DFT results

- an isolated pair of neutral Ar and Zr atoms, lowest electronic state found, classical scattering by the repulsive part of the potential, by centre-of-mass energy: scalar-relativistic PBE0 (remark: not checked against measurements) cross section for momentum transfer at an energy of 100 eV 4.25 Å², cross section for momentum transfer at an energy of 300 eV 2.51 Å², cross section for momentum transfer at an energy of 1000 eV 1.24 Å², cross section for momentum transfer at an energy of 3000 eV 0.591 Å²
- free pair of neutral strontium and niobium atoms, lowest-energy electronic solution found, classical scattering integral over the repulsive part of the pair potential, energy as ECM: scalar-relativistic r2SCAN (remark: not checked against measurements) cross section for momentum transfer at an energy of 100 eV 4.91 Å², cross section for momentum transfer at an energy of 300 eV 3.09 Å², cross section for momentum transfer at an energy of 1000 eV 1.66 Å², cross section for momentum transfer at an energy of 3000 eV 0.857 Å²